{"formula": "K2BaHgAs2", "sg": "Pmc21", "xc": "r2SCAN+rVV10", "Ba 5d PDOS at E_F (states/eV/Ba atom)": 0.003, "Hg 5d PDOS at E_F (states/eV/Hg atom)": 0.001, "As 4s PDOS at E_F (states/eV/As atom)": 0.00, "As 4p PDOS at E_F (states/eV/As atom)": 0.031}
{"formula": "cubic MgZrNiPt", "sg": "F-43m", "xc": "r2SCAN", "incompressibility [GPa]": 146}
{"formula": "tetragonal Rh2InSn", "sg": "I4/mmm", "xc": "r2SCAN", "second-order elastic constant C11 [GPa]": 209, "second-order elastic constant C12 [GPa]": 142, "second-order elastic constant C13 [GPa]": 145, "second-order elastic constant C33 [GPa]": 201, "second-order elastic constant C44 [GPa]": 50.3, "second-order elastic constant C66 [GPa]": 77.8}
{"formula": "orthorhombic LaCe2UO8", "sg": "Pmmm", "xc": "r2SCAN+U", "m_h* (∥ b) [m_e]": 11, "hole effective mass along the a axis [m_e]": 18}
{"formula": "monoclinic LaPdAl11", "sg": "C2/m", "xc": "r2SCAN", "imaginary part of the interband dielectric function at 3 eV": 14, "imaginary part of the interband dielectric function at 5 eV": 4.7}
{"formula": "Mg4Pd5Pt4", "sg": "I4/m", "xc": "r2SCAN", "distance between the nearest magnesium and palladium atoms [angstrom]": 2.67, "distance between the nearest palladium and platinum atoms [angstrom]": 2.73}
{"formula": "monoclinic CsScV2O7", "sg": "C2", "xc": "HSE06", "calculated electronic band gap [eV]": 5.05}
{"formula": "Rb3NdTb2S6", "sg": "C2/m", "xc": "r2SCAN+rVV10 shifted to the HSE06 gap", "zero-frequency electronic refractive index": 2.16, "optical dielectric constant": 4.65, "refractive index at 589 nm": 2.26, "Δn(λ → ∞)": 0.096, "refractive-index anisotropy at 589 nm": 0.122, "Abbe number": 15}